Relaxed structures from a DFT study of H on N's site at the threading edge (a-type) dislocation in AlN (P63mc)

They can include metastable forms and reference structures, such as a clean host or a free molecule. Learned potentials proposed many of the starting structures, and made any amorphous part.

The defect in the dipole's cell (Al340HN339), relaxed in r2SCAN:
680
Lattice="26.4386 0 -0.0002 1.6211 26.9622 -0.0001 0 0 9.9566" pbc="T T T"
Al 23.601 18.814 0.003
Al 21.047 19.178 0.013
N 8.995 9.064 1.822
N 23.619 18.942 1.806
N 24.071 21.784 1.841
N 22.15 0.131 1.898
N 18.886 0.184 1.896
N 25.456 0.243 1.896
N 2.346 0.418 1.895
N 15.569 0.371 1.896
N 5.668 0.595 1.897
N 12.246 0.583 1.897
N 8.957 0.675 1.899
N 20.545 2.816 1.894
N 23.775 2.82 1.895
N 0.611 2.924 1.895
N 17.303 2.907 1.896
N 3.929 3.095 1.897
N 14.002 3.089 1.898
N 7.291 3.306 1.9
N 10.644 3.311 1.901
N 18.995 5.527 1.893
N 22.17 5.478 1.891
N 25.355 5.513 1.893
N 2.142 5.634 1.897
N 15.792 5.653 1.898
N 5.438 5.849 1.905
N 12.508 5.875 1.906
N 8.985 6.252 1.932
N 20.657 8.198 1.884
N 23.718 8.181 1.884
N 17.62 8.306 1.885
N 26.774 8.262 1.884
N 3.341 8.444 1.881
N 14.639 8.493 1.881
N 6.223 8.733 1.858
N 11.772 8.77 1.857
N 22.2 10.89 1.877
N 25.186 10.927 1.877
N 19.225 10.983 1.878
N 1.698 11.098 1.878
N 16.293 11.18 1.881
N 4.603 11.354 1.873
N 13.39 11.402 1.873
N 7.496 11.614 1.859
N 10.492 11.63 1.859
N 20.738 13.641 1.869
N 23.687 13.589 1.869
N 26.613 13.749 1.874
N 17.84 13.878 1.88
N 3.075 14.005 1.877
N 14.92 14.072 1.878
N 6 14.227 1.872
N 8.994 14.31 1.87
N 11.99 14.254 1.872
N 22.225 16.243 1.851
N 25.114 16.372 1.865
N 19.385 16.579 1.875
N 1.55 16.662 1.878
N 16.454 16.752 1.879
N 4.488 16.868 1.878
N 13.502 16.91 1.879
N 7.482 16.979 1.877
N 10.501 16.992 1.877
N 21.034 19.312 1.887
N 26.377 19.303 1.879
N 18.072 19.429 1.88
N 2.888 19.503 1.879
N 5.914 19.627 1.881
N 15.085 19.561 1.883
N 8.979 19.679 1.882
N 12.045 19.656 1.883
N 27.394 22.039 1.877
N 4.179 22.209 1.887
N 16.856 22.153 1.876
N 7.367 22.312 1.888
N 10.534 22.338 1.888
N 13.69 22.285 1.885
N 22.086 24.36 1.921
N 25.489 24.507 1.899
N 18.755 24.609 1.902
N 2.399 24.713 1.893
N 15.428 24.844 1.891
N 5.692 24.88 1.893
N 8.945 24.975 1.894
N 12.176 24.965 1.894
H 19.792 22.073 2.127
Al 18.909 2.001 2.473
Al 22.157 1.952 2.472
Al 25.432 2.044 2.474
Al 2.303 2.209 2.475
Al 15.618 2.176 2.473
Al 5.639 2.396 2.476
Al 12.288 2.389 2.474
Al 8.966 2.488 2.475
Al 20.571 4.62 2.476
Al 23.767 4.622 2.476
Al 0.554 4.718 2.478
Al 17.367 4.711 2.477
Al 3.828 4.882 2.481
Al 14.109 4.885 2.479
Al 7.184 5.093 2.502
Al 10.748 5.106 2.497
Al 19.103 7.327 2.481
Al 22.182 7.277 2.479
Al 25.272 7.31 2.481
Al 1.906 7.425 2.483
Al 16.057 7.451 2.483
Al 4.912 7.615 2.486
Al 13.075 7.643 2.485
Al 7.748 7.923 2.491
Al 10.26 7.949 2.495
Al 20.686 9.991 2.48
Al 23.703 9.972 2.48
Al 17.7 10.106 2.481
Al 26.711 10.056 2.481
Al 3.234 10.241 2.48
Al 14.763 10.297 2.478
Al 6.136 10.511 2.475
Al 11.865 10.545 2.475
Al 8.998 10.762 2.474
Al 22.198 12.67 2.478
Al 25.189 12.707 2.479
Al 19.228 12.773 2.479
Al 1.696 12.889 2.478
Al 16.319 12.985 2.478
Al 4.604 13.142 2.477
Al 13.402 13.191 2.477
Al 7.517 13.365 2.479
Al 10.481 13.38 2.479
Al 23.697 15.348 2.482
Al 20.718 15.412 2.481
Al 26.628 15.528 2.48
Al 17.861 15.685 2.481
Al 3.081 15.798 2.478
Al 14.932 15.865 2.479
Al 6.013 16.001 2.479
Al 11.983 16.028 2.479
Al 8.995 16.08 2.479
Al 22.197 17.966 2.481
Al 25.086 18.129 2.494
Al 19.494 18.403 2.496
Al 1.48 18.455 2.48
Al 16.531 18.539 2.484
Al 4.436 18.653 2.478
Al 13.539 18.694 2.479
Al 7.46 18.759 2.477
Al 10.506 18.772 2.477
Al 22.848 20.474 2.527
Al 25.881 21.046 2.463
Al 2.629 21.275 2.466
Al 15.219 21.344 2.468
Al 5.803 21.408 2.471
Al 12.095 21.442 2.473
Al 8.957 21.464 2.473
Al 23.859 23.572 2.472
Al 20.333 23.724 2.546
Al 27.228 23.816 2.468
Al 17.013 23.93 2.469
Al 4.088 23.992 2.471
Al 7.339 24.1 2.472
Al 10.555 24.128 2.473
Al 13.768 24.072 2.471
Al 22.129 26.24 2.468
Al 25.449 26.318 2.47
Al 18.807 26.429 2.463
Al 2.343 26.502 2.472
Al 15.482 26.639 2.47
Al 5.662 26.672 2.472
Al 8.946 26.773 2.473
Al 12.202 26.764 2.472
Al 18.276 21.153 2.554
N 7.716 7.837 4.344
N 10.289 7.852 4.345
N 9 10.732 4.331
N 22.155 17.963 4.333
N 23.018 20.558 4.343
N 18.907 2.017 4.386
N 22.159 1.972 4.383
N 25.435 2.072 4.383
N 2.305 2.241 4.385
N 15.615 2.203 4.384
N 5.644 2.425 4.39
N 12.283 2.417 4.39
N 8.967 2.513 4.391
N 20.572 4.63 4.38
N 23.768 4.636 4.38
N 0.551 4.737 4.381
N 17.371 4.722 4.382
N 3.824 4.905 4.386
N 14.114 4.904 4.387
N 7.204 5.129 4.394
N 10.737 5.136 4.394
N 19.109 7.321 4.373
N 22.183 7.275 4.373
N 25.269 7.31 4.372
N 1.893 7.42 4.37
N 16.072 7.438 4.371
N 4.882 7.592 4.364
N 13.107 7.615 4.365
N 20.684 9.978 4.368
N 23.705 9.962 4.368
N 26.716 10.044 4.368
N 17.693 10.085 4.369
N 3.24 10.222 4.367
N 14.758 10.272 4.368
N 6.141 10.483 4.356
N 11.861 10.514 4.356
N 19.213 12.745 4.365
N 22.197 12.652 4.362
N 25.197 12.694 4.363
N 1.711 12.87 4.366
N 16.3 12.954 4.369
N 4.619 13.12 4.364
N 13.387 13.166 4.365
N 7.526 13.345 4.354
N 10.473 13.359 4.354
N 23.693 15.335 4.354
N 20.7 15.375 4.355
N 26.638 15.509 4.363
N 17.832 15.638 4.37
N 3.091 15.778 4.367
N 14.914 15.843 4.369
N 6.021 15.985 4.364
N 11.971 16.013 4.365
N 8.994 16.067 4.363
N 25.072 18.109 4.359
N 19.417 18.3 4.36
N 1.475 18.438 4.367
N 16.506 18.526 4.372
N 4.435 18.643 4.371
N 13.526 18.685 4.373
N 7.458 18.754 4.371
N 10.5 18.767 4.371
N 25.933 21.076 4.386
N 18.25 21.203 4.417
N 2.638 21.285 4.382
N 5.803 21.417 4.379
N 12.085 21.448 4.378
N 15.194 21.354 4.376
N 8.954 21.471 4.378
N 20.357 23.647 4.443
N 23.88 23.615 4.393
N 27.236 23.851 4.386
N 4.09 24.017 4.384
N 17.001 23.964 4.381
N 7.34 24.12 4.383
N 10.555 24.145 4.382
N 13.764 24.092 4.384
N 22.131 26.253 4.383
N 18.804 26.448 4.374
N 25.455 26.354 4.385
N 2.347 26.538 4.384
N 5.666 26.702 4.386
N 15.477 26.673 4.384
N 8.948 26.797 4.386
N 12.201 26.789 4.386
Al 5.427 5.86 4.941
Al 12.521 5.883 4.939
Al 8.99 6.311 4.862
Al 8.997 9.005 4.944
Al 20.941 19.357 4.938
Al 22.138 24.411 4.948
Al 18.88 0.207 4.956
Al 22.158 0.164 4.956
Al 25.465 0.278 4.96
Al 15.562 0.405 4.958
Al 2.351 0.451 4.963
Al 5.67 0.621 4.962
Al 12.24 0.611 4.961
Al 8.957 0.697 4.961
Al 20.545 2.836 4.961
Al 23.78 2.844 4.96
Al 17.301 2.93 4.959
Al 0.614 2.953 4.961
Al 3.929 3.124 4.96
Al 14 3.117 4.958
Al 7.292 3.335 4.954
Al 10.642 3.338 4.953
Al 18.999 5.536 4.961
Al 22.171 5.489 4.962
Al 25.353 5.527 4.961
Al 2.134 5.648 4.957
Al 15.802 5.663 4.956
Al 20.658 8.195 4.966
Al 23.718 8.18 4.966
Al 17.623 8.297 4.966
Al 26.772 8.259 4.966
Al 3.336 8.432 4.966
Al 14.646 8.475 4.965
Al 6.228 8.701 4.957
Al 11.768 8.733 4.957
Al 22.198 10.88 4.968
Al 25.19 10.918 4.968
Al 19.216 10.967 4.968
Al 1.709 11.082 4.968
Al 16.283 11.156 4.966
Al 4.616 11.332 4.965
Al 13.379 11.377 4.965
Al 7.51 11.586 4.963
Al 10.482 11.6 4.963
Al 20.726 13.621 4.969
Al 23.686 13.579 4.969
Al 26.624 13.731 4.969
Al 17.822 13.846 4.966
Al 3.092 13.983 4.966
Al 14.906 14.048 4.967
Al 6.015 14.206 4.966
Al 11.978 14.234 4.967
Al 8.996 14.294 4.965
Al 22.199 16.249 4.957
Al 25.111 16.354 4.971
Al 19.362 16.535 4.964
Al 1.557 16.641 4.968
Al 16.443 16.728 4.968
Al 4.496 16.851 4.969
Al 13.492 16.893 4.969
Al 7.485 16.968 4.968
Al 10.497 16.98 4.968
Al 23.554 18.939 4.985
Al 26.354 19.29 4.967
Al 18.071 19.386 4.97
Al 2.878 19.491 4.971
Al 5.91 19.622 4.97
Al 15.075 19.554 4.972
Al 8.975 19.677 4.969
Al 12.039 19.652 4.97
Al 24.18 21.792 4.977
Al 27.423 22.06 4.975
Al 4.184 22.223 4.968
Al 16.79 22.18 4.983
Al 7.367 22.323 4.967
Al 10.529 22.347 4.967
Al 13.672 22.293 4.97
Al 25.509 24.549 4.959
Al 18.717 24.645 4.956
Al 2.406 24.747 4.964
Al 5.695 24.904 4.965
Al 15.414 24.878 4.965
Al 8.945 24.994 4.964
Al 12.171 24.985 4.965
Al 20.047 21.75 5.082
N 6.223 8.733 6.836
N 11.771 8.771 6.835
N 8.995 9.064 6.8
N 7.496 11.614 6.837
N 10.491 11.63 6.837
N 20.737 13.632 6.848
N 23.689 13.58 6.845
N 8.994 14.31 6.848
N 22.229 16.216 6.821
N 25.112 16.37 6.844
N 18.886 0.193 6.877
N 22.16 0.15 6.874
N 25.459 0.246 6.875
N 2.346 0.418 6.874
N 15.559 0.393 6.875
N 5.667 0.595 6.876
N 12.243 0.587 6.877
N 8.957 0.676 6.878
N 20.547 2.821 6.872
N 23.779 2.825 6.872
N 0.612 2.925 6.874
N 17.302 2.912 6.874
N 3.929 3.095 6.875
N 13.998 3.096 6.876
N 7.291 3.306 6.879
N 10.643 3.313 6.879
N 18.995 5.528 6.871
N 22.17 5.48 6.869
N 25.356 5.514 6.871
N 2.143 5.634 6.875
N 15.791 5.655 6.877
N 5.438 5.849 6.883
N 12.506 5.877 6.885
N 8.985 6.252 6.911
N 20.657 8.197 6.862
N 23.719 8.18 6.862
N 17.62 8.306 6.863
N 26.775 8.262 6.862
N 3.341 8.444 6.859
N 14.638 8.493 6.86
N 22.2 10.887 6.855
N 25.187 10.925 6.854
N 19.224 10.98 6.857
N 1.699 11.098 6.856
N 16.292 11.178 6.859
N 4.603 11.354 6.852
N 13.389 11.401 6.851
N 26.613 13.748 6.853
N 17.837 13.871 6.86
N 3.076 14.005 6.856
N 14.919 14.07 6.856
N 6 14.227 6.85
N 11.989 14.254 6.851
N 19.379 16.561 6.862
N 1.55 16.663 6.858
N 16.449 16.748 6.859
N 4.488 16.869 6.856
N 13.5 16.91 6.858
N 7.482 16.979 6.855
N 10.5 16.992 6.856
N 23.607 18.981 6.869
N 21.039 19.222 6.873
N 26.379 19.306 6.851
N 18.063 19.402 6.853
N 2.887 19.503 6.857
N 5.914 19.627 6.86
N 15.081 19.563 6.865
N 8.978 19.679 6.861
N 12.043 19.657 6.862
N 24.049 21.784 6.905
N 27.382 22.035 6.885
N 4.175 22.208 6.871
N 16.82 22.165 6.879
N 7.366 22.312 6.868
N 10.532 22.338 6.869
N 13.684 22.284 6.873
N 22.132 24.435 6.86
N 25.493 24.516 6.877
N 2.398 24.712 6.874
N 18.706 24.686 6.855
N 5.692 24.879 6.873
N 15.422 24.852 6.875
N 8.944 24.975 6.873
N 12.174 24.966 6.873
N 19.998 22.015 7.069
Al 22.557 20.487 7.323
Al 18.91 2.009 7.45
Al 22.22 17.93 7.432
Al 25.082 18.135 7.441
Al 19.502 18.386 7.441
Al 25.824 21.033 7.435
Al 18.323 21.165 7.412
Al 2.619 21.272 7.449
Al 23.844 23.597 7.432
Al 20.344 23.824 7.351
Al 27.22 23.817 7.447
Al 22.146 26.265 7.446
Al 25.451 26.324 7.447
Al 22.162 1.962 7.451
Al 25.433 2.046 7.452
Al 2.303 2.21 7.454
Al 15.613 2.188 7.453
Al 5.639 2.396 7.454
Al 12.286 2.391 7.454
Al 8.966 2.489 7.454
Al 20.571 4.623 7.454
Al 23.769 4.625 7.454
Al 0.554 4.719 7.456
Al 17.367 4.714 7.455
Al 3.828 4.882 7.459
Al 14.107 4.889 7.458
Al 7.184 5.093 7.481
Al 10.747 5.108 7.476
Al 19.103 7.327 7.459
Al 22.183 7.277 7.458
Al 25.273 7.31 7.459
Al 1.907 7.425 7.462
Al 16.056 7.452 7.461
Al 4.912 7.615 7.464
Al 13.074 7.644 7.463
Al 7.748 7.923 7.469
Al 10.26 7.949 7.473
Al 20.686 9.99 7.458
Al 23.704 9.97 7.458
Al 17.699 10.105 7.459
Al 26.712 10.054 7.459
Al 3.234 10.241 7.458
Al 14.762 10.297 7.457
Al 6.136 10.511 7.453
Al 11.864 10.546 7.454
Al 8.998 10.762 7.452
Al 22.199 12.665 7.455
Al 25.192 12.703 7.456
Al 19.226 12.768 7.457
Al 1.697 12.889 7.456
Al 16.316 12.983 7.456
Al 4.604 13.142 7.455
Al 13.4 13.19 7.455
Al 7.517 13.365 7.457
Al 10.48 13.38 7.457
Al 23.702 15.336 7.451
Al 20.719 15.402 7.451
Al 26.628 15.529 7.453
Al 17.856 15.678 7.455
Al 3.081 15.799 7.456
Al 14.93 15.864 7.456
Al 6.013 16.001 7.457
Al 11.981 16.028 7.457
Al 8.995 16.08 7.457
Al 1.475 18.458 7.454
Al 16.533 18.538 7.457
Al 4.434 18.653 7.455
Al 13.538 18.694 7.456
Al 7.459 18.759 7.456
Al 10.505 18.772 7.456
Al 15.219 21.343 7.462
Al 5.801 21.408 7.452
Al 12.093 21.441 7.455
Al 8.956 21.463 7.453
Al 17.019 23.943 7.451
Al 4.086 23.992 7.45
Al 7.338 24.1 7.452
Al 10.555 24.129 7.452
Al 13.769 24.073 7.452
Al 2.342 26.502 7.451
Al 18.793 26.46 7.452
Al 15.481 26.646 7.451
Al 5.661 26.672 7.451
Al 8.946 26.774 7.452
Al 12.202 26.765 7.452
Al 20.34 21.848 8.974
N 1.894 7.418 9.349
N 16.072 7.438 9.35
N 4.882 7.591 9.342
N 13.107 7.615 9.343
N 7.716 7.837 9.322
N 10.29 7.851 9.323
N 20.683 9.978 9.347
N 23.706 9.961 9.346
N 26.718 10.041 9.346
N 17.694 10.086 9.348
N 3.242 10.221 9.345
N 14.759 10.274 9.347
N 6.142 10.482 9.335
N 11.861 10.514 9.334
N 9 10.732 9.309
N 22.198 12.65 9.341
N 19.213 12.746 9.343
N 25.203 12.686 9.341
N 1.716 12.867 9.344
N 16.303 12.959 9.348
N 4.62 13.12 9.343
N 13.389 13.168 9.343
N 7.527 13.345 9.332
N 10.475 13.36 9.332
N 23.71 15.315 9.33
N 20.71 15.375 9.331
N 26.649 15.502 9.338
N 17.846 15.652 9.347
N 3.094 15.779 9.345
N 14.923 15.848 9.348
N 6.023 15.986 9.342
N 11.976 16.015 9.344
N 8.997 16.069 9.341
N 22.22 17.91 9.305
N 25.102 18.088 9.313
N 19.493 18.34 9.346
N 1.469 18.441 9.346
N 4.432 18.645 9.349
N 7.459 18.756 9.349
N 22.152 20.812 9.25
N 18.505 21.164 9.336
N 20.422 23.714 9.315
N 18.907 2.023 9.363
N 22.161 1.976 9.364
N 25.434 2.07 9.362
N 2.304 2.238 9.364
N 15.617 2.198 9.366
N 5.644 2.423 9.369
N 12.286 2.412 9.369
N 8.968 2.51 9.369
N 20.573 4.632 9.359
N 23.768 4.637 9.359
N 0.551 4.736 9.36
N 17.37 4.723 9.361
N 3.824 4.904 9.365
N 14.114 4.902 9.366
N 7.204 5.128 9.372
N 10.738 5.134 9.373
N 19.108 7.321 9.351
N 22.183 7.276 9.351
N 25.269 7.309 9.351
N 16.552 18.535 9.355
N 13.546 18.689 9.352
N 10.508 18.769 9.35
N 25.758 21.032 9.365
N 2.596 21.279 9.363
N 15.278 21.348 9.367
N 5.794 21.416 9.359
N 12.11 21.447 9.359
N 8.959 21.471 9.357
N 23.829 23.638 9.363
N 27.208 23.838 9.363
N 17.054 23.944 9.365
N 4.082 24.013 9.362
N 7.339 24.118 9.361
N 10.56 24.143 9.361
N 13.782 24.085 9.362
N 22.136 26.272 9.373
N 18.814 26.438 9.37
N 25.449 26.35 9.365
N 2.342 26.53 9.363
N 5.664 26.699 9.364
N 15.488 26.66 9.365
N 8.949 26.795 9.364
N 12.205 26.784 9.365
Al 8.99 6.31 9.841
Al 18.884 0.216 9.935
Al 22.159 0.169 9.937
Al 25.462 0.274 9.939
Al 2.348 0.447 9.941
Al 15.569 0.396 9.939
Al 5.67 0.619 9.94
Al 12.246 0.603 9.939
Al 8.959 0.693 9.939
Al 20.546 2.838 9.939
Al 23.781 2.845 9.939
Al 17.301 2.931 9.938
Al 0.613 2.951 9.939
Al 3.929 3.122 9.938
Al 14.002 3.114 9.937
Al 7.292 3.333 9.932
Al 10.644 3.335 9.932
Al 18.999 5.536 9.939
Al 22.171 5.49 9.94
Al 25.353 5.526 9.939
Al 2.134 5.647 9.936
Al 15.802 5.663 9.935
Al 5.427 5.859 9.92
Al 12.522 5.883 9.918
Al 20.658 8.194 9.944
Al 23.718 8.179 9.944
Al 17.623 8.298 9.944
Al 26.773 8.258 9.945
Al 3.336 8.431 9.945
Al 14.646 8.476 9.944
Al 6.228 8.7 9.935
Al 11.768 8.733 9.935
Al 8.998 9.005 9.922
Al 22.198 10.878 9.947
Al 25.193 10.913 9.948
Al 19.217 10.967 9.947
Al 1.71 11.08 9.946
Al 16.284 11.159 9.945
Al 4.617 11.331 9.943
Al 13.379 11.378 9.943
Al 7.51 11.586 9.941
Al 10.483 11.601 9.941
Al 20.727 13.617 9.947
Al 23.692 13.564 9.95
Al 26.629 13.725 9.947
Al 17.826 13.852 9.944
Al 3.094 13.983 9.944
Al 14.908 14.05 9.946
Al 6.016 14.206 9.945
Al 11.979 14.235 9.945
Al 8.997 14.295 9.943
Al 19.377 16.537 9.941
Al 1.562 16.64 9.946
Al 16.452 16.732 9.948
Al 4.497 16.852 9.947
Al 13.497 16.894 9.948
Al 7.487 16.968 9.946
Al 10.5 16.981 9.947
Al 18.12 19.4 9.949
Al 5.909 19.622 9.948
Al 8.979 19.677 9.947
Al 12.051 19.651 9.948
Al 23.972 21.828 9.9
Al 27.353 22.046 9.934
Al 16.94 22.145 9.933
Al 4.165 22.219 9.944
Al 7.365 22.321 9.944
Al 10.541 22.344 9.944
Al 13.715 22.286 9.944
Al 22.111 24.433 9.932
Al 25.49 24.543 9.938
Al 18.78 24.612 9.931
Al 2.395 24.736 9.942
Al 5.692 24.9 9.943
Al 15.44 24.856 9.939
Al 8.947 24.99 9.942
Al 12.181 24.978 9.942
Al 22.22 16.2 9.951
Al 25.127 16.327 9.95
Al 26.348 19.277 9.955
Al 2.872 19.49 9.951
Al 15.103 19.549 9.951
